CaMo2O4 [I41/amd] by r2SCANh → calculated minimum direct band gap 2.134 eV, highest spin magnetic moment among all atomic sites 2.267 μ_B
Ag2ZnGeTe4 [I-42m] by PET-OMat-S (machine-learned potential) → atomic volume 32 Å³/atom